DFT (PBEsol) gives Br<sub>Cl</sub> in Sr<sub>2</sub>CrO<sub>4</sub>Cl (Pbcm) (1 in 4) a net μ<sub>spin</sub> per cell of 4 Bohr magnetons and a highest spin magnetic moment among all atomic sites of 0.700 Bohr magnetons.

r2SCAN+rVV10 gives v<sub>C</sub><sup>×</sup> (site 1 of 2) in 4H-SiC (72-atom cell) a net μ<sub>spin</sub> per cell of 2 Bohr magnetons and a highest spin magnetic moment among all atomic sites of 0.110 Bohr magnetons.

r2SCAN meta-GGA predicts that Mn<sub>Sc</sub> (site 1 of 2) in scandium lead tin oxide Sc<sub>2</sub>PbSnO<sub>6</sub> (R3) (1 in 6) has a net μ<sub>spin</sub> per cell of 4 Bohr magnetons and a highest spin magnetic moment among all atomic sites of 3.726 Bohr magnetons.

r2SCAN+D3(BJ) predicts that S<sub>Mo</sub><sup>×</sup> (next to 6 Se) in MoSSe (P-6m2) (24-atom cell) (remark: doubtful: the moment doesn't fit the electron count, so bands are partly filled on this k-mesh) has a net μ<sub>spin</sub> per cell of 0.625 Bohr magnetons and a highest spin magnetic moment among all atomic sites of 0.272 Bohr magnetons.

DFT (PBE) gives Ni<sub>Zn</sub> (site 2 of 2) in magnesium cadmium zinc oxide MgCd<sub>3</sub>Zn<sub>4</sub>O<sub>8</sub> (P3m1) (25% Ni) a net μ<sub>spin</sub> per cell of 2.075 Bohr magnetons and a highest spin magnetic moment among all atomic sites of 1.596 Bohr magnetons.

vdW-DF-C09 gives a neutral La vacancy in LaTaO4 (C2/c) (24-atom cell) a net μ<sub>spin</sub> per cell of 3 Bohr magnetons and a highest spin magnetic moment among all atomic sites of 0.596 Bohr magnetons.

DFT (PBEsol) gives v<sub>As</sub><sup>×</sup> (next to 2 Ga and 2 In) in In<sub>2</sub>GaPAs<sub>2</sub> (Imm2) (30-atom cell) (remark: doubtful) a net μ<sub>spin</sub> per cell of 0.461 Bohr magnetons and a highest spin magnetic moment among all atomic sites of 0.029 Bohr magnetons.

DFT-LDA predicts that a neutral Ge interstitial in GeBi4Te7 (P-3m1) (36-atom cell) has a net μ<sub>spin</sub> per cell of 0.001 Bohr magnetons and a highest spin magnetic moment among all atomic sites of 0.000 Bohr magnetons.

DFT (PBE) predicts that Zn substituting for B in w-BN (P63mc) (1 in 24) (remark: doubtful) has a net μ<sub>spin</sub> per cell of 0.333 Bohr magnetons and a highest spin magnetic moment among all atomic sites of 0.038 Bohr magnetons.

PBE+D4 gives As substituting for Se in wurtzite CdSe (P63mc) (1 in 18) (remark: doubtful) a net μ<sub>spin</sub> per cell of 0.005 Bohr magnetons and a highest spin magnetic moment among all atomic sites of 0.001 Bohr magnetons.

DFT (PBEsol) gives a neutral Nb vacancy in Li2TaNbO6 (R3) (40-atom cell) a net μ<sub>spin</sub> per cell of 5 Bohr magnetons and a highest spin magnetic moment among all atomic sites of 0.818 Bohr magnetons.

DFT (PBEsol) gives v<sub>N</sub><sup>×</sup> in zinc blende ScN (32-atom cell) a net μ<sub>spin</sub> per cell of 0.998 Bohr magnetons and a highest spin magnetic moment among all atomic sites of 0.023 Bohr magnetons.